orthorhombic La3OZn (Imma); DFT-r2SCAN; electrical resistivity of a square nanowire 8 nm wide at 300 K (r2SCAN, with any SOC correction): 113.3 μΩ cm; Drude relaxation time at 300 K (r2SCAN, with any spin-orbit correction): 5.9 fs; phonon contribution to the resistivity at 77 K from Ziman's formula with the r2SCAN functional and any spin-orbit coupling (SOC) correction: 20.66 μΩ cm; Drude plasma frequency from r2SCAN, SOC-corrected where applicable: 2.93 eV; phonon-limited (1/ρ)(dρ/dT) at T = 300 K: 0.347 % per K; r2SCAN electrical resistivity anisotropy ratio (max/min, including any SOC correction): 1.17
hexagonal TmZr5 (P-62m); DFT-r2SCAN; electrical resistivity of a square nanowire 8 nm wide at 300 K (r2SCAN, with any SOC correction): 68.5 μΩ cm; Drude relaxation time at 300 K (r2SCAN, with any spin-orbit correction): 10.1 fs; phonon contribution to the resistivity at 77 K from Ziman's formula with the r2SCAN functional and any spin-orbit coupling (SOC) correction: 8.85 μΩ cm; Drude plasma frequency from r2SCAN, SOC-corrected where applicable: 3.13 eV; d ln ρe-ph/dT at T = 300 K (r2SCAN, SOC-corrected where applicable): 0.353 % per K; ρ_max/ρ_min over crystal directions: 1.35
orthorhombic OZr3 (Cmmm); DFT-r2SCAN; electrical resistivity of a square nanowire 8 nm wide at 300 K (r2SCAN, with any SOC correction): 27.4 μΩ cm; Drude relaxation time at 300 K (r2SCAN, with any spin-orbit correction): 13.2 fs; phonon contribution to the resistivity at 77 K from Ziman's formula with the r2SCAN functional and any spin-orbit coupling (SOC) correction: 3.21 μΩ cm; Drude plasma frequency from r2SCAN, SOC-corrected where applicable: 3.83 eV; d ln ρe-ph/dT at T = 300 K (r2SCAN, SOC-corrected where applicable): 0.379 % per K; r2SCAN electrical resistivity anisotropy ratio (max/min, including any SOC correction): 2.38
monoclinic N6Zr5 (C2/m); DFT-r2SCAN; electrical resistivity of a square nanowire 8 nm wide at 300 K (r2SCAN, with any SOC correction): 55.6 μΩ cm; Drude relaxation time at 300 K (r2SCAN, with any spin-orbit correction): 5.6 fs; phonon contribution to the resistivity at 77 K from Ziman's formula with the r2SCAN functional and any spin-orbit coupling (SOC) correction: 3.62 μΩ cm; Drude plasma frequency from r2SCAN, SOC-corrected where applicable: 4.52 eV; d ln ρe-ph/dT at T = 300 K (r2SCAN, SOC-corrected where applicable): 0.442 % per K; r2SCAN electrical resistivity anisotropy ratio (max/min, including any SOC correction): 1.32
LaPdO3 (Pnma); DFT-r2SCAN; electrical resistivity of a square nanowire 8 nm wide at 300 K (r2SCAN, with any SOC correction): 122.1 μΩ cm; Drude relaxation time at 300 K (r2SCAN, with any spin-orbit correction): 3.0 fs; phonon contribution to the resistivity at 77 K from Ziman's formula with the r2SCAN functional and any spin-orbit coupling (SOC) correction: 22.40 μΩ cm; Drude plasma frequency from r2SCAN, SOC-corrected where applicable: 3.37 eV; d ln ρe-ph/dT at T = 300 K (r2SCAN, SOC-corrected where applicable): 0.383 % per K; r2SCAN electrical resistivity anisotropy ratio (max/min, including any SOC correction): 2.77
rhombohedral In2Li5Mg (R-3m), spin-orbit: if heavy; DFT-r2SCAN; electrical resistivity of a square nanowire 8 nm wide at 300 K (r2SCAN, with any SOC correction): 22.9 μΩ cm
SrAg6Si2 (P4/mmm); DFT-r2SCAN; electrical resistivity of a square nanowire 8 nm wide at 300 K (r2SCAN, with any SOC correction): 22.5 μΩ cm; Drude relaxation time at 300 K (r2SCAN, with any spin-orbit correction): 15.3 fs; phonon contribution to the resistivity at 77 K from Ziman's formula with the r2SCAN functional and any spin-orbit coupling (SOC) correction: 1.95 μΩ cm; r2SCAN plasma frequency: 5.35 eV; d ln ρe-ph/dT at T = 300 K (r2SCAN, SOC-corrected where applicable): 0.362 % per K; r2SCAN electrical resistivity anisotropy ratio (max/min, including any SOC correction): 1.15
trigonal OZr2 (P-3m1); DFT-r2SCAN; electrical resistivity of a square nanowire 8 nm wide at 300 K (r2SCAN, with any SOC correction): 23.5 μΩ cm; Drude relaxation time at 300 K (r2SCAN, with any spin-orbit correction): 11.3 fs; phonon contribution to the resistivity at 77 K from Ziman's formula with the r2SCAN functional and any spin-orbit coupling (SOC) correction: 2.58 μΩ cm; Drude plasma frequency from r2SCAN, SOC-corrected where applicable: 4.25 eV; d ln ρe-ph/dT at T = 300 K (r2SCAN, SOC-corrected where applicable): 0.392 % per K; r2SCAN electrical resistivity anisotropy ratio (max/min, including any SOC correction): 2.57
rhombohedral C2Mo2V (R-3m); DFT-r2SCAN; electrical resistivity of a square nanowire 8 nm wide at 300 K (r2SCAN, with any SOC correction): 32.3 μΩ cm; Drude relaxation time at 300 K (r2SCAN, with any spin-orbit correction): 6.3 fs; phonon contribution to the resistivity at 77 K from Ziman's formula with the r2SCAN functional and any spin-orbit coupling (SOC) correction: 3.21 μΩ cm; Drude plasma frequency from r2SCAN, SOC-corrected where applicable: 5.14 eV; d ln ρe-ph/dT at T = 300 K (r2SCAN, SOC-corrected where applicable): 0.409 % per K; r2SCAN electrical resistivity anisotropy ratio (max/min, including any SOC correction): 2.08
orthorhombic NbO3Sr (Pnma); DFT-r2SCAN; electrical resistivity of a square nanowire 8 nm wide at 300 K (r2SCAN, with any SOC correction): 21.5 μΩ cm; Drude relaxation time at 300 K (r2SCAN, with any spin-orbit correction): 20.6 fs; phonon contribution to the resistivity at 77 K from Ziman's formula with the r2SCAN functional and any spin-orbit coupling (SOC) correction: 0.72 μΩ cm; Drude plasma frequency from r2SCAN, SOC-corrected where applicable: 4.65 eV; d ln ρe-ph/dT at T = 300 K (r2SCAN, SOC-corrected where applicable): 0.492 % per K; r2SCAN electrical resistivity anisotropy ratio (max/min, including any SOC correction): 1.04
orthorhombic CaGa2Li3 (Cmcm), spin-orbit: if heavy; DFT-r2SCAN; electrical resistivity of a square nanowire 8 nm wide at 300 K (r2SCAN, with any SOC correction): 35.8 μΩ cm
tetragonal Pd3Sc2Y (P4/mmm); DFT-r2SCAN; electrical resistivity of a square nanowire 8 nm wide at 300 K (r2SCAN, with any SOC correction): 17.8 μΩ cm; Drude relaxation time at 300 K (r2SCAN, with any spin-orbit correction): 10.2 fs; phonon contribution to the resistivity at 77 K from Ziman's formula with the r2SCAN functional and any spin-orbit coupling (SOC) correction: 2.73 μΩ cm; Drude plasma frequency from r2SCAN, SOC-corrected where applicable: 5.99 eV; d ln ρe-ph/dT at T = 300 K (r2SCAN, SOC-corrected where applicable): 0.347 % per K; r2SCAN electrical resistivity anisotropy ratio (max/min, including any SOC correction): 1.32